Simulation summary

1. a-Ga-Zn-O (cation ratio Ga:Zn = 2:1), H atom (neighbours Ga at 1.73 Å (which has 4 O), Ga at 1.83 Å (4 O); nearest O at 2.50 and 2.53 Å) at an O vacancy holding two H (charge +2; as one H on metal and a hydroxyl; the missing O was bonded to 3 Ga; nearest metals Ga at 1.6 Å, Ga at 2.0 Å, Ga at 2.3 Å, Zn at 3.1 Å and Ga at 3.2 Å): LAK on r2SCAN geometries (remark: such values missed their lab check, which had only other elements; a learned potential made the glass) ²H C_Q 0.059 MHz, electric-field-gradient (EFG) asymmetry η 0.27
2. NH2NH on F-precovered Ir(111) (13.6 F/nm²), in-plane cell area 1.03 nm²: RPBE//rev-vdW-DF2 (remark: the same calculation in rev-vdW-DF2 missed its lab check on clean surfaces) ΔEf [NH3(g)/H2(g) reference] 0.25 eV, coverage-induced change in adsorption energy from the clean surface (positive if weaker) -1.16 eV